According to ωB97X-D3(BJ), the transition state of the gas-phase protolysis Ti(N(CH3)2)2Cl2 + HI → Ti(N(CH3)2)Cl2I + HN(CH3)2 (singlet path) has a Ti-N distance (breaking bond) of 1.91 Å, a Ti-N Mayer bond order (breaking bond) of 0.90, a H-I distance (breaking bond) of 1.74 Å, a H-I Mayer bond order (breaking bond) of 0.79, a Ti-I distance (forming bond) of 4.23 Å and a Ti-I Mayer bond order (forming bond) of 0.07.
At the B3LYP-D4/C-PCM level, the intermediate in the aqueous cleavage of the Ti-N bond of TiF3-NHTi(OH)3 (a cluster model of the oxidised surface of a nitride of Ti) by HCl (3 further explicit waters, etchant at 1 mol/L, its parts already together, a path on which the metal first binds the new group; at this point: with the bond whole and a new group other than water on the metal) shows a Ti-N distance (bond to the leaving group) of 2.172 Å.
At the B3LYP-D4/C-PCM level, the intermediate in the aqueous cleavage of the Ti-N bond of TiF3-NHTi(OH)3 (a cluster model of the oxidised surface of a nitride of Ti) by F⁻ (3 further explicit waters, etchant at 1 mol/L, a path on which the metal first binds the new group; at this point: with the bond whole and a new group other than water on the metal) shows a Ti-N distance (bond to the leaving group) of 2.126 Å, a Ti-O distance (new bond) of 2.124 Å and an angle between the new bond and the bond to the leaving group of 86 degrees.